Computed values

N-doped Pca2₁ Hf$_{0.5}$Zr$_{0.5}$O$_{2}$ with N substituting on 3.12% of the anion sublattice and compensating O vacancies on 1.56% of O sites, (001) film, +2% biaxial strain, one Hf$_{16}$Zr$_{16}$O$_{61}$N$_{2}$ SQS by r2SCAN+rVV10 (remark: not checked against measurements) => computed band gap (counting any defect levels) 3.46 eV